ZnCN2 in No. 119 by a calculation of effective masses (r²SCAN on HSE06's structure, without spin-orbit coupling) → density-of-states mass of the electrons 0.67 mₑ, density-of-states mass of the holes 2.37 mₑ, mean hole mass 0.92 mₑ, electrons' least distance to the next band, among the states near their edge 3.26 eV, electron mass in the lightest direction 0.59 mₑ, electron mass in the heaviest direction 0.90 mₑ
anti-K2NiF4-type Ca4As2O by r²SCAN+rVV10 → formation energy -2.0 eV/atom